C18H17NO [P-1, No. 2] by r2SCAN+rVV10 -> electrons per atom (filled shells, N 2p) 3.3, band centre from the valence band top (filled shells, N 2p) -5.17 eV
CrMo2O8Rb [P-3m1, No. 164] by r2SCAN+U -> nearest neighbours (Mo–O) 1.72 Å, nearest neighbours (Cr–O) 1.96 Å, nearest neighbours (Rb–O) 3.01 Å
BaCu2LiP2 [P-3m1, No. 164] by r²SCAN -> interband ε2 (3 eV) 7.0, interband ε2 (5 eV) 11
C8H10FNO4 [C2, No. 5] by r2SCAN+rVV10 shifted to the HSE06 gap -> refractive index at long wavelengths 1.61, electronic permittivity 2.59, refractive index at 589 nm 1.62, birefringence at long wavelengths 0.066, birefringence at 589 nm 0.068, Abbe number 60